Q: What does DFT-PBEsol give for SnSi2O6 (C222) (biaxially strained by -1.6% in the (001) plane)?
A: The energy difference ΔE with respect to the unstrained lattice is 2.516 meV per atom and the average in-plane stress (tensile positive) is -1.416 GPa.

Q: What does DFT-PBEsol give for LaH2F (P6/mmm) (-3% uniaxial strain parallel to [11-20])?
A: The energy difference ΔE with respect to the unstrained lattice is 4.896 meV per atom and the σ (uniaxial, tension positive) is -3.055 GPa.